Computed values

| crystal | space group | case | functional | remark | result |
|---|---|---|---|---|---|
| Mg6RhBi2 | P-62m | (10-10) surface, 14.0 Å film | GGA-PBEsol | - | surface energy 0.5 J/m^2 |
| AcBr2I | Cmcm | (110) surface, 8.9 Å film | HSE | - | electron affinity χ 2.8 eV |
| CdI2-type SiS2 | P-3m1 | - | r2SCAN+D3(BJ) | - | theoretical smallest valence-to-conduction band gap at the same k-point 2.342 eV |
| Ag5Cu3 | I4mm | - | GGA-PBEsol | - | lowest zone-center optical phonon frequency (negative if imaginary) 88.64 cm^-1 |
| tetragonal BaPdP | I4_1md | - | r2SCAN+SOC | - | average volume per atom 24 A^3/atom |
| Pt3Ga | I4/mcm | (101) surface, 11.2 Å film | r²SCAN | - | surface energy 1.6 J/m^2 |
| monoclinic Na2CaZn2O4 | C2/m | neutral Zn self-interstitial, supercell size: 27 atoms, reference: pure elements | MACE-MPA-0 (machine-learned potential) | - | formation energy 1.7 eV |
| monoclinic CrWN2 | Cm | H substitutional on N (site 2 of 2), 1/16 substitution | r²SCAN | - | electronic density of states near the Fermi level (within about 0.4 eV) 0.337 states/eV per atom; degree of spin polarisation around E_F -3.05 %; net spin magnetic moment per cell 0.977 μB; maximum spin magnetic moment on a single atom 2.736 μB |
| VNbO4 | P2/c | S substituting for O (next to 2 Nb and 1 V), 1 in 16 | HSE | - | a 4.774 Å; unit-cell edge length b 5.642 Å; unit-cell edge length c 5.054 Å; ⟨d⟩ from the doped site to its 3 NNs 2.395 Å; per-atom volume change ΔV/V_0 4.586 % |
| ZrPt4Pd | Cmcm | (010) surface, 5.9 Å film | r²SCAN | - | average nearest-neighbor distance 2.755 Å; vertical distance between the film's topmost and bottommost nuclei 3.996 Å; shortest interatomic distance 2.735 Å |
| ScPtIn2 | Cmcm | (001) surface, 7.6 Å film | HSE | - | electronic density of states near the Fermi level (within about 0.2 eV) 0.436 states/eV per atom |
| (110) tetragonal CaInN surface | P4/nmm | thickness t = 10.2 Å | HSE | - | workfunction 3.5 eV |
| Y4CS3 | I4/mmm | N substituting for S (site 1 of 2), 1 in 12 | r²SCAN | - | substitution energy 1.6 eV |
| rhombohedral Ag4Al3 | R3 | neutral Al-on-Ag antisite (site 1 of 2), periodic cell with 28 atoms | r²SCAN | - | average outward relaxation of the first-neighbor shell around the defect -0.016 Å; largest host-atom relaxation distance 0.056 Å |
| monoclinic Nb3VO8 | Pm | - | r²SCAN | - | degree of spin polarisation around E_F 32.61 %; maximum spin magnetic moment on a single atom 1.900 μB |
| (100) monoclinic Ga4Al2AsSb5 surface | C2 | thickness t = 19.2 Å | HSE12s | - | electron affinity χ 4.0 eV |
| orthorhombic CdZn5Se6 | C222 | Fe substitutional on Zn (site 1 of 3), 1/10 substitution | GGA-PBEsol | doubtful: it relaxed to a cell whose proportions differ from the given one's by over 8% | substitution energy 1.7 eV |
| hexagonal Pd6Ge2As | P-62m | - | r²SCAN | - | a 6.763 Å; unit-cell edge length c 3.447 Å; mass per unit volume 10.44 g cm⁻³; average nearest-neighbor distance 2.535 Å; shortest interatomic distance 2.477 Å |
| FeSi-type PdAl | - | Ge substitutional on Al, 1/16 substitution | rMS-RPBEl | doubtful: it includes the strain energy of another functional's geometry | substitution energy 0.8 eV |
| SrIrNiZn | - | (11-20) thin film, film thickness ~8 Å | HSE | - | workfunction 3.7 eV |
| (010) orthorhombic Fe3Al2 surface | Fdd2 | thickness t = 12.3 Å | GGA-PBEsol | doubtful: the cells may differ in a second way, such as a distortion that only some of them made, so their differences needn't come from the stated change | magnetic moment per atom 1.2 μB/atom |
| monoclinic In3Ga3Al2As8 | Cm | - | HSEsol | - | theoretical largest spacing between adjacent energy levels near the Fermi level 0.678 eV; theoretical energy of the lowest unoccupied state relative to the highest occupied state 0.678 eV |
| rhombohedral Ni2CuAl5 | R3m | - | EAM (force field) | doubtful: it relaxed to a cell whose proportions differ from the given one's by over 8% | average volume per atom 15 A^3/atom |
| monoclinic Ca2Ta2O7 | C2/m | vanadium substitutional on Ta, 1/6 substitution | r²SCAN | - | theoretical largest spacing between adjacent energy levels near the Fermi level 3.767 eV; theoretical energy of the lowest unoccupied state relative to the highest occupied state 3.767 eV |